Calculated properties

1. BAs [F-43m], in tension along [211], other stresses relaxed: r2SCAN stiffness of the softest long-wavelength acoustic mode at a tensile strain of 15% 33.3 GPa
2. TiAl [P4/mmm], L10 structure, in shear on (110) along [1-10], other stresses relaxed: r2SCAN (remark: run without spin, though a magnetic state lies lower at the highest stress) ρv² of the slowest elastic wave under 21% shear strain 15.6 GPa